DFT results

Crystal  Case  Method  Remark  Result
OH-terminated amorphous SiO2 (4.1 OH nm⁻²)  reaction C10H23Si* + H2 → C10H24Si + H* at a full inhibitor layer of (dimethylamino)dimethyl(octyl)silane (bound by SiMe2(nOct)(NMe2) + H* → SiC10H23* + C2H7N; 2.8 per nm²), 1.45 nm² supercell  HSE06-D3(BJ)//r²SCAN+rVV10  r2SCAN+rVV10 missed its lab check on layers' densities and losses; one patch of a glass that a learned potential made; the reference surface relaxed to a lower form; the slab has a lower form  ΔE, separated reactants → adsorbed products 0.84 eV; net reaction energy with reactants and products at infinite separation 1.96 eV; desorption energy E_des of the gas-phase product 1.12 eV
bare TiN(100)  reaction RuCpEt(CO)2 → Ru(C5H5)(CO)2* + Et* (RuCpEt(CO)2 = dicarbonyl(cyclopentadienyl)(ethyl)ruthenium) at a full inhibitor layer of aniline (bound by aniline → C6H6N* + ½ H2; 4.5 per nm²), less one molecule per cell,, 1.78 nm² cell  r²SCAN+rVV10  not checked against measurements  ETS relative to the separated reactants 0.53 eV; activation barrier relative to the adsorbed state 1.41 eV; ΔE‡ shift of the TS level by the inhibitor (inhibited − uninhibited, best site on each) 0.86 eV; ΔE, separated reactants → adsorbed products 0.02 eV
amorphous HfO2 with 6.7 OH per nm²  reaction O-H* + Hf(NMe2)4 → O-Hf(NMe2)3* + HNMe2 (Hf(NMe2)4 = tetrakis(dimethylamido)hafnium) at a full inhibitor layer of p-toluidine (bound by toluidine + OH* → C7H8N* + H2O; 4.2 per nm²), less one molecule per cell,, 1.19 nm² cell  HSE06-D3(BJ)//r²SCAN+rVV10  not checked against measurements; from a constrained structure, not a true saddle; one patch of a glass that a learned potential made  ETS relative to the separated reactants 2.10 eV; activation barrier relative to the adsorbed state 3.02 eV; ΔE‡ shift of the TS level by the inhibitor (inhibited − uninhibited, best site on each) 4.16 eV
clean (110) facet of Mo  reaction MoO2Cl2 → MoO2Cl* + Cl* at a full inhibitor layer of CF3C2H4SH (bound by CF3C2H4SH → C3H4SF3* + ½ H2; 5.9 per nm²), 1.54 nm² supercell  r²SCAN+rVV10  not checked against measurements; the inhibitors move aside, over an unknown barrier  ΔE, separated reactants → adsorbed products -2.46 eV
clean (110) facet of W  reaction [C4H9S]* + Hf(NMe2)4 → NMe2* + [C4H9S]Hf(NMe2)3 (Hf(NMe2)4 = tetrakis(dimethylamido)hafnium) at a full inhibitor layer of butanethiol (bound by BuSH → C4H9S* + ½ H2; 6.1 per nm²), less one molecule per cell,, 1.48 nm² supercell  optB88-vdW//r²SCAN+rVV10  not checked against measurements; from a constrained structure, not a true saddle; the reference layer relaxed to a lower form  ETS relative to the separated reactants 4.97 eV; activation barrier relative to the adsorbed state 5.84 eV
hydroxylated wurtzite ZnO(0001), with 5.6 bridging OH per nm²  reaction HfCp(NMe2)3 → Hf(C5H5)(NMe2)2* + NMe2* (HfCp(NMe2)3 = (cyclopentadienyl)tris(dimethylamido)hafnium), 1.08 nm² cell, gas at 10 Pa  transition-state theory on r²SCAN+rVV10  this method missed its lab check on sticking probabilities; a lower, reacted state exists; includes a rearrangement of the surface; the adsorbed molecule has a nearly broken bond; the polar slab has an unscreened field; the product can fall back, so it assumes a further step that takes 1 s; the saddle may be that of another motion; with estimated vibrations  log10(r_net / s⁻¹) per site at 150 °C, competing reactions neglected 1.1; log10(r_net / s⁻¹) per site at 250 °C, competing reactions neglected 0.8; log10(r_net / s⁻¹) per site at 350 °C, competing reactions neglected -0.6; log10(r_net / s⁻¹) per site at 450 °C, competing reactions neglected -3.2
bare Mo(110) versus hydroxylated rutile SnO2(110), with 4.7 terminal OH and 4.7 bridging OH per nm²  initial uptake of MoF6 with no inhibitor, precursor at 10 Pa  transition-state theory on rev-vdW-DF2//r²SCAN+rVV10 (no better than guessing on published processes)  this method missed its lab check on sticking probabilities; first steps on ideal surfaces, not a film's selectivity; this approach missed its lab check on selectivity; uptake on Mo(110) may be too high  orders of magnitude by which uptake on Mo(110) is faster than on SnO2 at 250 °C 3.8; orders of magnitude by which uptake on Mo(110) is faster than on SnO2 at 400 °C 4.0; orders of magnitude by which uptake on Mo(110) is faster than on SnO2 at 550 °C 4.1
clean (0001) facet of Ru  bis(ethylcyclopentadienyl)ruthenium adsorbed on a full inhibitor layer of phenylphosphonic acid (bound by PhPO3H2 → PC6H6O3* + ½ H2; 1.9 per nm²), less one molecule per cell,, 1.57 nm² supercell  transition-state theory on optB88-vdW//r²SCAN+rVV10  not checked against measurements; with estimated vibrations  Arrhenius activation energy of molecular desorption at 250 °C 1.55 eV; log10(k_des/s⁻¹) for molecular desorption at 150 °C 0.0; log10(k_des/s⁻¹) for molecular desorption at 250 °C 3.5; log10(k_des/s⁻¹) for molecular desorption at 350 °C 5.9
native oxide of Co metal (wurtzite CoO(0001) model, 5.7 bridging OH groups per nm²)  reaction Ru(EtCp)2 → C14H17Ru* + H* (by C-H scission, and then H2O leaves to the gas; Ru(EtCp)2 = bis(ethylcyclopentadienyl)ruthenium) at a full inhibitor layer of (dimethylamino)trimethylsilane (bound by SiMe3(NMe2) + H* → SiC3H9* + C2H7N; 2.8 per nm²), supercell area 1.40 nm², p_gas = 10 Pa  transition-state theory on HSE06-D3(BJ)//r²SCAN+rVV10  not checked against measurements; from a constrained structure, not a true saddle; the highest top is that of the by-product's leaving; the true top may be higher; with estimated vibrations  log10(r_net / s⁻¹) per site at 150 °C, competing reactions neglected -29.7; log10(r_net / s⁻¹) per site at 250 °C, competing reactions neglected -24.3; log10(r_net / s⁻¹) per site at 350 °C, competing reactions neglected -20.6
OH-terminated amorphous Al2O3 (7.2 OH nm⁻²)  reaction [C2H3O2]* + MoO2(acac)2 → acac* + [C2H3O2]MoO2(acac)* (MoO2(acac)2 = bis(acetylacetonato)dioxomolybdenum) at a full inhibitor layer of acetic acid (bound by AcOH + OH* → C2H3O2* + H2O; 5.4 per nm²), supercell area 1.11 nm², p_gas = 10 Pa  transition-state theory on optB88-vdW//r²SCAN+rVV10  not checked against measurements; a higher saddle may lie on the way; crowded by its periodic images; from a constrained structure, not a true saddle; one patch of a glass that a learned potential made; the product can fall back, so it assumes a further step that takes 1 s; the reference layer relaxed to a lower form; the slab has a lower form; with estimated vibrations  log10(r_net / s⁻¹) per site at 150 °C, competing reactions neglected -24.5; log10(r_net / s⁻¹) per site at 250 °C, competing reactions neglected -20.7; log10(r_net / s⁻¹) per site at 350 °C, competing reactions neglected -19.0
amorphous-like RuO2 layer on Ru(0001) with 3.8 surface OH per nm² (modelling Ru's native oxide)  reaction C3H9OSi* + H2 → C3H10OSi + H* at a full inhibitor layer of (dimethylamino)trimethylsilane (bound by SiMe3(NMe2) + H* → SiC3H9* + C2H7N; 2.5 per nm²), 1.57 nm² supercell  r²SCAN+rVV10  an unconfirmed saddle; one patch of a glass that a learned potential made; the saddle covers only part of the step; the top comes before the co-reactant splits  Bader charge of the reacting O atom at the transition state -1.33 e
clean (110) facet of Cu  MoO2Cl2 adsorbed on a full inhibitor layer of aniline (bound by aniline → C6H6N* + ½ H2; 3.7 per nm²), supercell area 1.08 nm², p_gas = 10 Pa  transition-state theory on rev-vdW-DF2//r²SCAN+rVV10  not checked against measurements; it binds more strongly between the inhibitors; rates may be too high at low temperature; with estimated vibrations  common logarithm of the fraction of sites occupied by the intact molecule at equilibrium at 400 °C, disregarding reactions -8.9